Calculated properties

[r2SCAN] amorphous InGaZnO4, O atom (of those within 4 Å) whose 1s level changes most at interstitial H (charge -1) (remark: such values missed their lab check; a learned potential made the glass; some sites aren't minima in HSE06; some sites include a lasting rearrangement of the glass; most sites probably have a lower form): mean magnitude of the ¹⁷O quadrupolar coupling constant C_Q over the 4 sites coordinated by 1 In and 2 Ga = 4.98 MHz, ⟨abs(C_Q)⟩ of ¹⁷O over 5 sites bonded to 1 In, 1 Ga and 1 Zn = 4.39 MHz
[RPBE//r2SCAN+rVV10] bare GaSb(110), etch step *SbH + HF(g) → F (on 1 Ga) + *SbH-H (HF splitting its H-F bond; once the site has reacted with 1 HF), 1.58 nm² cell (remark: not checked against measurements): E(TS) − E(adsorbed reactants) = 0.84 eV, relative TS energy (separated reactants = 0) = 0.58 eV, reverse activation barrier = 0.40 eV
[r2SCAN ΔSCF on r2SCAN+rVV10 geometries] clean (100) surface of TiN, O atom (bonded to C and Si, and to Ti of the surface; O-C 1.42 Å, O-Si 1.78 Å, O-surface Ti 2.10 Å; one of 2 alike) of intact adsorbed Si(OEt)4, coverage 0.86 per nm² (remark: its lab check passed, but had no case like this; the hole is probably overscreened in this small cell): O 1s core-level binding energy relative to E_F (calibrated against one experimental peak) = 532.89 eV
[HSE06] hydrogen interstitial (H_i) in amorphous In-La oxide with In:La = 5:1, mean over sites (remark: a learned potential made the glass; not checked against measurements): lowest single-hop barrier for proton transfer to another O, charge +1 = 0.65 eV, minimum one-step diffusion barrier for H hopping between metal neighbors in the -1 charge state = 0.57 eV
[PBEsol] Q³ α-cristobalite SiO2(101) surface (4.9 SiOH nm⁻²), band of the O-H stretch of weakly hydrogen-bonded OH bonded to Si (the 3rd highest in wavenumber of 3 such; one mode per cell) at the reacting site after the step Hf-O-H* + HfCl4 → Hf-O-HfCl3* + HCl (earlier: HfCl4 binds at O-H and loses Cl as HCl, then H2O replaces the grafted group's Cl with OH, releasing HCl (three times)), 1.6 nm² cell (remark: such values missed their lab check in r2SCAN+rVV10; the product may have lower forms): ω_harm = 3403 cm-1
[r2SCAN+rVV10] a bilayer of ZrSSe (S-Zr-Se from the bottom) on ZrSe2 with its upper layer shifted 5/12 of the cell's long diagonal from AbC CaB stacking, sites lettered from the bottom, anions in capitals, strained to a common lattice, AbC AbC is at 1/3 (remark: not checked against measurements): stacking energy relative to AbC AbC = 11.82 meV per unit cell, interlayer gap Δz between the interfacial atomic planes = 3.118 Å, electrostatic potential step Δφ across the slab (vacuum above minus below) = -69.1 mV
[HSE06-D3(BJ)//r2SCAN+rVV10] β-phase Si3N4(0001) at coverages of 6.0 NH2 nm⁻² and 6.0 NH nm⁻², reaction N-H* + Cu(hfac)(vtms) → N-Cu(vtms)* + Hhfac (first ligand exchange; vtms = vinyltrimethylsilane), 1.50 nm² cell: calculated initial band gap E_g of the thin slab with its surface states = 4.14 eV, vacuum-aligned highest occupied eigenvalue of the initial slab = -4.87 eV, lowest unoccupied energy level of the starting slab with respect to vacuum = -0.73 eV, calculated final-state band gap E_g of the thin slab (with surface states, without any gas-phase product) = 3.13 eV, E_HOMO − E_vac of the slab after the reaction step with any gaseous product removed = -4.63 eV, slab LUMO energy relative to vacuum after the reaction step (any gaseous product removed) = -1.50 eV
[harmonic transition-state theory on optB88-vdW//rev-vdW-DF2] HCHO(a) → HCO(a) + H(a) on Ru(0001) precovered with 1.3 2,3-dimethylbutadiene/nm², 1.59 nm² cell, dmbd: 2,3-dimethylbutadiene (remark: the same calculation in rev-vdW-DF2 missed its lab check on clean surfaces' barriers): base-10 logarithm of the forward reaction rate constant in s⁻¹ at 200 °C = 12.0, base-10 logarithm of the forward reaction rate constant in s⁻¹ at 300 °C = 12.3, base-10 logarithm of the forward reaction rate constant in s⁻¹ at 400 °C = 12.5
[r2SCAN molecular dynamics] single free-standing layer of hexagonal BN, recoil ejection of B from the surface, kick 25° from the outward normal at a random open azimuth to the B atom, which has 3 B-N bonds to the surface and is outermost, 4.06 nm² cell at 0 K, one trajectory after a recoil of 21.0 eV: atomic-sphere magnetic moment of the B at t = 3.34 fs = 0.00 Bohr magnetons, atomic-sphere magnetic moment of the B at t = 6.62 fs = 0.35 Bohr magnetons, atomic-sphere magnetic moment of the B at t = 10.61 fs = 0.24 Bohr magnetons, atomic-sphere magnetic moment of the B at t = 15.41 fs = 0.02 Bohr magnetons, atomic-sphere magnetic moment of the B at t = 20.91 fs = 0.03 Bohr magnetons, atomic-sphere magnetic moment of the B at t = 28.61 fs = 0.10 Bohr magnetons
[RPBE on r2SCAN+rVV10 geometries] short-circuited asymmetric capacitor of tetragonal BaTiO3 (001) (P4mm) on SrRuO3(001) with SrO termination, topped by Pd(001), 17 cation planes thick, ending in TiO2, cubic perovskite SrRuO3 and fcc Pd strained to fit the film, abrupt single-domain model, polarized away from the top interface, reached by spontaneous reversal from the opposite polarity (remark: the same calculation in HSE06 missed its lab check; sensitive to spin; a band edge is near the Fermi level in r2SCAN+rVV10, so carriers may spill into the film): φ_Bn at the interface where P points from the electrode into the film = 0.41 eV, conduction-band offset from the electrode Fermi level (P toward the interface) = 0.07 eV, p-type SBH (polarization away from the interface) = 1.50 eV, depth of the valence-band maximum below the electrode Fermi level (P toward the interface) = 1.83 eV
[r2SCAN] baddeleyite-type HfO2, Li_i–C_O, charge +1, on the O site with 4 Hf at 2.14 to 2.25 Å (remark: such values missed their lab check): initial-state ΔBE(O 1s) vs. defect-free crystal (single atom at r = 3.5 Å from defect center) = 0.16 eV, initial-state ΔBE(O 1s) vs. defect-free crystal (single atom at r = 3.6 Å from defect center) = 0.00 eV, initial-state ΔBE(O 1s) vs. defect-free crystal (single atom at r = 3.9 Å from defect center) = 0.46 eV, initial-state ΔBE(O 1s) vs. defect-free crystal (single atom at r = 5.6 Å from defect center) = 0.35 eV
[optB88-vdW//rev-vdW-DF2] the reaction CH2C(O)CHCCH* → CH2CCHCCH* + O* on Al/Ir-terminated IrAl(110) precovered with 11.7 Al per nm², 1.02 nm² cell (remark: the same calculation in rev-vdW-DF2 missed its lab check on clean surfaces' barriers; the surface itself rearranges; an adsorbed state may be short-lived): reverse activation barrier from the separately adsorbed products = 2.19 eV
[RPBE] Ru diffusion along the Σ9 (221)[1-10] STGB in fcc Ir (remark: the same calculation in r2SCAN missed its lab check): migration barrier of the Ru_Ir–V_Ir complex in the [1-10] direction = 1.44 eV, migration barrier of the Ru_Ir–V_Ir complex in the [11-4] direction = 1.59 eV
[HSE06] ordered Ga0.75Al0.25P (#215), Rh_Al center, an ordered alloy (remark: less sure for a partly filled d or f shell; a charge may not be stable): (−2/−1) CTL above the VBM = 2.03 eV, (−2/−1) CTL below the CBM = 0.26 eV
[PBEsol] Mo (#229), S adatom on the (110) surface, unreconstructed, with the step along [1-11], on the vicinal (5 4 -1) surface with terraces 11.5 Å wide, one S per 8.1 Å of step, with S at the step, bonded to 2 Mo of the terrace and 1 Mo of the step's foot (remark: not checked against measurements; on a coarse k-mesh; may be a saddle): relative energy ΔE with respect to the preferred site at the step = 0.21 eV
[PBEsol ΔSCF on r2SCAN+rVV10 geometries] hydroxylated hexagonal La2O3(0001), with 10.0 OH per nm², Ta atom (in C6H19N3OTa; bonded to 3 N and O, and to 2 O of the surface) of the adsorbed product of the step O-Ta(NMe2)4* + H2O → O-Ta(NMe2)3(OH)* + HNMe2 (earlier: Ta(NMe2)5 binds at O-H and loses NMe2 as HNMe2), coverage 0.83 per nm² (remark: not checked against measurements; one of several forms of this termination; the surface is metastable, as it has a lower form; the product may have lower forms; a little less sure, as it converged slowly; less sure for a transition metal in a compound): core-level shift ΔE_B of Ta 4f7/2 referenced to Ta bonded to 5 N in isolated PDMAT molecules = -0.94 eV
[DD-PBE0 on HSE06 geometries] monoclinic ZrO2 (#14), H_i–La_Zr, charge +1, spin 1/2, about C1 symmetry, nucleus: Zr with 7 O at 2.01 to 2.37 Å, 2.13 Å from the atom with the most spin (remark: a lower, rearranged state exists): ⁹¹Zr quadrupole coupling constant C_Q = -45.4 MHz, spin-up minus spin-down electron count in the atom's Voronoi cell = -0.014 electrons
[r2SCAN] amorphous In-Ga-Zn oxide (In:Ga:Zn = 3:2:1), In atom (bonded to 6 O; to 7 O without the defect; 3.73 Å from the defect) at an O vacancy holding one H (charge -1; as H on metal; the missing O was bonded to 1 In, 2 Ga and 1 Zn; nearest metals Ga at 1.8 Å, Ga at 2.2 Å, In at 2.5 Å, Ga at 3.0 Å and Zn at 3.2 Å) (remark: not checked against measurements; a learned potential made the glass; it may ionize in a larger cell; metals trap two of the electrons, and in HSE06 such forms are almost never as stable as charge +1; includes a lasting rearrangement of the glass; without the cell's charged background, about 0.2 eV higher per unit of positive charge; with the core hole its sign may differ): initial-state In 1s core-level binding energy shift relative to the In average in the defect-free film = 0.01 eV, initial-state contribution to the In 1s binding energy shift, referenced to the same atom with no defect present = -0.25 eV
[LAK with a full core hole on r2SCAN geometries] non-crystalline Ga-Zn oxide of metal composition Ga:Zn = 2:1, O atom (neighbours Ga at 1.86 Å (which has 4 O), Ga at 1.88 Å (4 O), Zn at 1.95 Å (4 O); 2.94 Å from the defect) at an O vacancy (charge +2; the missing O was bonded to 2 Ga and 1 Zn; nearest metals Ga at 2.3 Å, Ga at 2.5 Å, Ga at 2.6 Å, Zn at 3.1 Å and Ga at 3.4 Å) (remark: such values missed their lab check; a learned potential made the glass): O K-edge XANES onset shift (same atom, with defect minus without) = 0.01 eV, ΔE_centroid (O K-edge XAS, relative to the same atom without the defect) = 0.20 eV
[rev-vdW-DF2] single Cr adatom on clean InP(110) (remark: the same calculation in r2SCAN+rVV10 missed its lab check on metal adatoms; the adatom is metastable, as it's lower once it enters or rearranges the surface; it lies within the top layers, so is no ordinary adatom): atomic adsorption energy with respect to the isolated atom (negative means binding) = -2.405 eV
[HSE06] wurtzite AlN, Mg_Al–C_N, charge -1, spin 1/2, about C3v symmetry: N↑ − N↓ summed over all Al atoms = 0.05 electrons, N↑ − N↓ summed over all C atoms = 0.68 electrons, N↑ − N↓ summed over all Mg atoms = 0.08 electrons, N↑ − N↓ summed over all N atoms = 0.19 electrons
[r2SCAN] non-crystalline Ga-Zn oxide of metal composition Ga:Zn = 5:1, Ga atom (bonded to 4 O; 2.40 Å from the defect) at an O vacancy holding two H (charge +2; as one H on metal and a hydroxyl; the missing O was bonded to 3 Ga; nearest metals Ga at 1.8 Å, Ga at 2.0 Å, Ga at 2.2 Å, Ga at 3.1 Å and Zn at 3.6 Å) (remark: such values missed their lab check; a learned potential made the glass; the sign means little, as η is near 1): ⁷¹Ga QCC (C_Q) = 12.1 MHz, asymmetry parameter η of the electric field gradient tensor = 0.96
[PBE0-D3(BJ)/SMD//B3LYP-D4] aqueous Si-Ge oxidation by CH3CO3H (SiGe cluster model: Si(OH)F2-GeH3), 3 further explicit waters, etchant at 1 mol/L, multistep oxidation (remark: this method missed its lab check): reactant-complex free energy at 25 °C, referenced to the free reactants = 15.7 kJ mol⁻¹, Gibbs free energy of the first transition state (Si-O bond formation and H transfer) relative to the separated reactants at 25 °C = 46.6 kJ mol⁻¹, free energy ΔG of the reaction intermediate referenced to infinitely separated reactants (adduct, 25 °C) = 28.2 kJ mol⁻¹, ΔG‡ of TS2 measured from the separated reactants at 25 °C (Ge–O formation with Si–Ge and O–O scission) = 48.4 kJ mol⁻¹, ΔG(separated reactants → product complex) at 25 °C = -445.5 kJ mol⁻¹
[ωB97M-V/SMD//B3LYP-D4] aqueous cleavage of the Si-O bond of Si(CH3)(OH)2-OSiH3 (a cluster model of a low-k organosilicate) by water (helped by acetic acid), 3 further explicit waters, etchant at 1 mol/L, associative path (remark: this method missed its lab check; the change with temperature is unreliable): effective activation Gibbs energy at 80 °C (maximum rise above the lowest preceding minimum, reactants included) = 106.3 kJ mol⁻¹, per-bond log10 TST rate (rate in s⁻¹) for 1 M etchant at T = 80 °C = -2.8
[r2SCAN] amorphous In-Ga oxide (In:Ga = 3:1), Ga atom (with a share of the trapped electrons; neighbours O at 1.86, 1.91 and 2.00 Å; nearest metal In at 2.85 Å; 3.43 Å from the defect) at an O vacancy holding one H (charge -1; as H on metal; the missing O was bonded to 2 In and 2 Ga; nearest metals Ga at 1.8 Å, In at 2.3 Å, In at 2.6 Å, Ga at 3.4 Å and Ga at 3.5 Å) (remark: a learned potential made the glass; the structure isn't a minimum in HSE06; it may ionize in a larger cell; metals trap two of the electrons, and in HSE06 such forms are almost never as stable as charge +1; includes a lasting rearrangement of the glass): defect-induced increase in the s-electron population of the atom's sphere = 0.18
[r2SCAN on HSE06 geometries] periclase (MgO), Ti_Mg–Li_Mg, charge 0, spin 1/2, about Cs symmetry, nucleus: Li with 6 O at 2.08 to 2.24 Å, part of the defect, 3.0 Å from the atom with the most spin: ⁷Li isotropic hyperfine coupling constant = -0.15 MHz, anisotropic ⁷Li hyperfine constant b (A∥ = a + 2b) = 1.08 MHz, nuclear quadrupole coupling constant of lithium-7 = -0.02 MHz, spin-up minus spin-down electron count in the atom's Voronoi cell = 0.000 electrons
[HSE06] V_O–F complex near the a-ZrO2/a-SiO2 interface, 0.3 Å into the amorphous ZrO2 from interface 1 (remark: one site in one model): spin-only total magnetic moment of the supercell, charge state -1 = 0.00 Bohr magnetons, shortest bond distance from the F atom, to a neighbouring Si, charge state -1 = 1.609 Å, IAO charge of the F atom, charge state -1 = -0.51 e
[DD-PBE0 on HSE06 geometries] diamond-cubic Ge, Cr_Ge center, at the measured lattice, charge -1, spin 3/2, about C3v symmetry, nucleus: Ge with 3 Ge at 2.42 to 2.46 Å and 1 Cr at 2.46 Å, 2.46 Å from the atom with the most spin, mean of 3 alike (remark: may be spin-contaminated; sensitive to the k-mesh): spin-up minus spin-down electron count in the atom's Voronoi cell = -0.082 electrons
[rev-vdW-DF2] bare Rh(111), ordered monolayer of the phosphonic acid C4H11O3P (R-PO(OH)2 → RPO3H* + ½ H2, R = butyl), 3.22 molecules per nm², 1 per cell: number of gauche defects in the chains = 0 per cell, mean number of surface anchoring bonds = 2 per molecule, average length of the bonds between the molecule's oxygen and surface rhodium = 2.12 Å
[r2SCAN] 4H-SiC, F_i–Ti_Si, 4H polytype, charge -1, on the Si site with 4 C at 1.89 to 1.90 Å (remark: such values missed their lab check): initial-state ΔBE(C 1s) vs. defect-free crystal (single atom at r = 3.0 Å from defect center) = -0.93 eV, initial-state ΔBE(Si 2p) vs. defect-free crystal (single atom at r = 3.5 Å from defect center) = -0.31 eV, initial-state contribution to the Si 2p XPS binding-energy shift from the pristine crystal, averaged over 2 atoms 3.9 Å from the defect centre = -0.32 eV, initial-state contribution to the Si 2p XPS binding-energy shift from the pristine crystal, averaged over 2 atoms 4.7 Å from the defect centre = -0.52 eV
[r2SCAN+rVV10] Zn0.67Mg0.33O (wurtzite), Ca content 8.33% of cation sites, stress-free, one quasi-random Zn28Mg16Ca4O48 cell, uniform polarization reversal through the layered hexagonal structure (remark: this method missed its lab check; real films switch at far lower fields): ideal coercive field from the steepest point of the switching energy profile, forward = 9.3 MV/cm, intrinsic E_c from the steepest slope of the path (backward) = 9.7 MV/cm
[B3LYP-D4/C-PCM] SiF3–Ge(GeH3)3 + H2O (aqueous Si–Ge cleavage, SiGe cluster model), 3 further explicit waters, in pure water, associative path (remark: this method missed its lab check; ωB97M-V's barriers for Ge and SiGe are far above those from measured etch rates): Gibbs free energy at 25 °C of the upper point relative to the lower point (points taken from the ωB97M-V barrier) = 95.1 kJ mol⁻¹